First-principles data

## Mg3NiPd2 in P-3m1, #164
r²SCAN results
plasma frequency: 6.46 eV
rms Fermi velocity: 7.11 ×10⁵ m/s
resistivity times mean free path: 9.52 ×10⁻¹⁶ Ω m²
lowest plasma frequency: 6.43 eV
highest plasma frequency: 6.47 eV
resistivity times mean free path along best axis: 9.44 ×10⁻¹⁶ Ω m²

## Sn2P2S6 (tin hexathiohypodiphosphate) in C2/m, #12
r2SCAN+rVV10 results
field gradient Vzz (Sn): 6.44 ×10²¹ V/m²
field gradient's asymmetry (Sn): 0.81
field gradient Vzz (P): 2.12 ×10²¹ V/m²
field gradient's asymmetry (P): 0.18